Formula; Symmetry; Case; Method; Remark; Result
Ta2Nb6AsP7; Pm; neutral P-site vacancy (site 1 of 7), 32-atom cell, from the pure elements; PBEsol; -; formation energy 4.4 eV
Ag2Cu3; P4/mmm; (100) face, 9.8 Å film; r²SCAN+SOC; -; work function Φ 4.1 eV
Cs4TlCl5; I4; neutral Tl self-interstitial, 40-atom cell, from the pure elements; r²SCAN+D4; -; formation energy 1.5 eV
InSn5; -; (010)-oriented film, about 14 Å thick ({110} on the underlying tetragonal axes), with Si for the outermost Sn; AM05; -; DOS within ~0.2 eV of EF 0.462 states/eV per atom
Fe5CoNi4; P4/m; (110) face, 7.9 Å film; r2SCAN; -; net magnetic moment μ 2.0 Bohr magnetons per atom
AgIn3Sb2Te2; P-4m2; Bi substitutional on Te, 25% Bi; r2SCAN; -; "cell parameter a 4.588 Å; unit cell dimension c 13.23 Å; average nearest-neighbor distance at the 4-coordinate dopant site 2.880 Å; lattice volume change on a per-atom basis 0.342 %"
AcCuTeO6; P312; (11-20) face, 7.8 Å film; PBEsol; doubtful; surface formation energy 1.0 J/m²
ZrS2IBr; P-1; nanosheet, 2 layers; TM; -; ionisation energy 6.1 eV
BaMgSnAs2; Cmc21; (100) face, 6.8 Å film; r2SCAN; doubtful: it includes the strain energy of another functional's geometry; surface formation energy 0.6 J/m²
In2GaAs2Sb; I-4m2; (100) face, 6.4 Å film; MACE-MPA-0 (machine-learned potential); -; surface formation energy 0.4 J/m²
Nb3WMo6; P21/m; -; HSE03; -; DOS within ~0.4 eV of EF 0.447 states/eV per atom
K2NaSbO4; I-4; (100) face, 12.2 Å film; HSE06; doubtful: it includes the strain energy of another functional's geometry; surface formation energy 0.3 J/m²
InAlPSb; P3m1; (11-20) face, 4.2 Å film; vdW-DF2; -; theoretical band gap 1.8 eV
Zn3In2Se6; R3; Pb substitutional on In (site 2 of 2), 1 in 6; r2SCAN; doubtful: the moment doesn't fit the electron count, so bands are partly filled on this k-mesh; "total spin magnetic moment of the cell 0.875 μB; maximum spin magnetic moment on a single atom 0.124 μB"
La3ScCo4Ge2Si2; I4mm; -; PBEsol; doubtful: it relaxed to a cell whose proportions differ from the given one's by over 8%; "DOS within ~0.4 eV of EF 0.827 states/eV per atom; Voigt–Reuss–Hill shear modulus 32.61 GPa; Young's modulus (Voigt–Reuss–Hill average) 84.62 GPa; highest zone-center phonon frequency of the computed cell 366.2 cm-1; alloy formation enthalpy from the P4mm parent compounds La2Co2GeSi and Sc2Co2GeSi 29.66 meV/atom; Poisson's ratio (Voigt–Reuss–Hill average) 0.297"
chalcopyrite AgGaTe2; -; Rh substitutional on Ag, 1 in 8; r2SCAN; doubtful: the moment doesn't fit the electron count, so bands are partly filled on this k-mesh; "total spin magnetic moment of the cell 1.328 μB; maximum spin magnetic moment on a single atom 0.758 μB"
SrAu3Zn2; P6/mmm; Li substituting for Zn, 8.33% Li; r²SCAN+SOC; -; DOS within ~0.4 eV of EF 0.382 states/eV per atom
NiB4; R-3m; -; HISS; -; DOS within ~0.4 eV of EF 0.090 states/eV per atom
LaIrAl3; I4mm; Zr substitutional on La, 1 in 5; vdW-DF-C09; -; DOS within ~0.4 eV of EF 0.567 states/eV per atom
akimotoite (MgSiO3); -; Sn substitutional on Si, 1 in 14; BEEF-vdW; doubtful: it includes the strain energy of another functional's geometry; substitution energy E_sub 4.1 eV
YSc6Se8; I4/mmm; S substitutional on Se (6-fold site), 1 in 16; HSE06; -; DOS within ~0.4 eV of EF 0.315 states/eV per atom
MgYPt2; P4/mmm; (110) face, 9.8 Å film; PET-MAD-S 1.6 (machine-learned potential); -; surface formation energy 1.1 J/m²
Mg7CuSi4; P-1; close pair; PBEsol+D3(BJ); doubtful: it includes the strain energy of another functional's geometry; pair binding energy (negative = bound) -0.112 eV
Zr2Rh2Au; P4/mbm; -; PET-OMAD-S (machine-learned potential); -; "second-order elastic constant C44 59.36 GPa; Poisson's ratio (Voigt–Reuss–Hill average) 0.357; longitudinal wave speed cL in a polycrystal 4.604 km s⁻¹; polycrystalline transverse sound velocity 2.170 km s⁻¹; Debye temperature from elastic constants 280.3 K"